Q: What does GGA-PBEsol give for SrAg2SeTe (P3m1) (remark: without LO-TO splitting)?
A: The highest zone-center phonon is 152 cm⁻¹.